Computed values

DD-RSH-CAM gives a C_i center in hawleyite (cadmium sulfide) a d_NN(C–S) at q = +4 of 1.71 Å, a d_NN(C–S) at q = +3 of 1.74 Å, a d_NN(C–S) at q = +1 of 1.59 Å and a d_NN(C–S) at q = 0 of 1.66 Å.